DFT results

Task: estimate the DFT-r2SCAN result for Y3CoAl (C2/m, No. 12).
Answer: bulk resistivity times mean free path along the axis where the product is largest 62.5 ×10⁻¹⁶ Ω m²

Task: estimate the DFT-r2SCAN result for Ti3Ta2Nb2 (C2/m, No. 12).
Answer: bulk resistivity times mean free path along the axis where the product is largest 8.90 ×10⁻¹⁶ Ω m²

Task: estimate the DFT-r2SCAN result for Ti2TaRh3 (P2/m, No. 10).
Answer: bulk resistivity times mean free path along the axis where the product is largest 17.5 ×10⁻¹⁶ Ω m²

Task: estimate the r2SCAN+rVV10 result for La3AsTe2 (Immm).
Answer: bulk resistivity times mean free path along the axis where the product is largest 25.5 ×10⁻¹⁶ Ω m²

Task: estimate the DFT-r2SCAN result for SrNi3Zn6 (R3m, No. 160).
Answer: bulk resistivity times mean free path along the axis where the product is largest 22.4 ×10⁻¹⁶ Ω m²

Task: estimate the DFT-r2SCAN result for Zr4Nb2C3As3 (C2/c, No. 15).
Answer: bulk resistivity times mean free path along the axis where the product is largest 40.8 ×10⁻¹⁶ Ω m²

Task: estimate the DFT-r2SCAN result for HoNiB4 (I4/mmm, No. 139).
Answer: bulk resistivity times mean free path along the axis where the product is largest 23.3 ×10⁻¹⁶ Ω m²

Q: What does DFT-r2SCAN give for LaIrGeN (P4/nmm, No. 129)?
A: The bulk resistivity times mean free path along the axis where the product is largest is 25.5 ×10⁻¹⁶ Ω m².

Task: estimate the DFT-r2SCAN result for Mg2Ag3Au3 (Immm, No. 71).
Answer: bulk resistivity times mean free path along the axis where the product is largest 12.4 ×10⁻¹⁶ Ω m²

Q: What does DFT-r2SCAN give for NiCo3As3S5 (R3, No. 146)?
A: The bulk resistivity times mean free path along the axis where the product is largest is 43.8 ×10⁻¹⁶ Ω m² and the spin polarization P of the electric current is 100 %.

Task: estimate the DFT-r2SCAN result for V2W2Mo3 (C2/m).
Answer: bulk resistivity times mean free path along the axis where the product is largest 9.69 ×10⁻¹⁶ Ω m²

Q: What does DFT-r2SCAN give for YPd2AgGa2 (P-3m1, No. 164)?
A: The bulk resistivity times mean free path along the axis where the product is largest is 14.3 ×10⁻¹⁶ Ω m².

Task: estimate the DFT-r2SCAN result for TiRhGa (P6_3/mmc, No. 194).
Answer: bulk resistivity times mean free path along the axis where the product is largest 28.8 ×10⁻¹⁶ Ω m²

Q: What does DFT-r2SCAN give for Li3AuHg2In3 (P-62m)?
A: The bulk resistivity times mean free path along the axis where the product is largest is 14.8 ×10⁻¹⁶ Ω m².

Q: What does DFT-r2SCAN give for Y6Ni2Pd (Immm, No. 71)?
A: The bulk resistivity times mean free path along the axis where the product is largest is 53.9 ×10⁻¹⁶ Ω m².

Q: What does DFT-r2SCAN give for Nb3Ag2 (I4/mmm, No. 139)?
A: The bulk resistivity times mean free path along the axis where the product is largest is 13.8 ×10⁻¹⁶ Ω m².

Q: What does DFT-r2SCAN give for Co3Cu2Ga8 (Cmmm, No. 65)?
A: The bulk resistivity times mean free path along the axis where the product is largest is 15.9 ×10⁻¹⁶ Ω m².

Q: What does DFT-r2SCAN give for RuRh2Au (P4/mmm, No. 123)?
A: The bulk resistivity times mean free path along the axis where the product is largest is 9.28 ×10⁻¹⁶ Ω m².

Task: estimate the DFT-r2SCAN result for Y3Zn9Si2 (Immm, No. 71).
Answer: bulk resistivity times mean free path along the axis where the product is largest 25.6 ×10⁻¹⁶ Ω m²

Task: estimate the DFT-r2SCAN result for MgAuZn4 (Cmcm, No. 63).
Answer: bulk resistivity times mean free path along the axis where the product is largest 12.9 ×10⁻¹⁶ Ω m²

Task: estimate the DFT-r2SCAN result for MoSi2-type Ti2Zn.
Answer: bulk resistivity times mean free path along the axis where the product is largest 13.9 ×10⁻¹⁶ Ω m²

Task: estimate the DFT-r2SCAN result for Au6In2Sb (P-3m1, No. 164).
Answer: bulk resistivity times mean free path along the axis where the product is largest 16.9 ×10⁻¹⁶ Ω m²

Q: What does DFT-r2SCAN give for ScCrRu4Ga2 (P4/mmm, No. 123)?
A: The bulk resistivity times mean free path along the axis where the product is largest is 22.4 ×10⁻¹⁶ Ω m².

Q: What does DFT-r2SCAN give for LaRh3Si2 (P6/mmm, No. 191)?
A: The bulk resistivity times mean free path along the axis where the product is largest is 41.7 ×10⁻¹⁶ Ω m².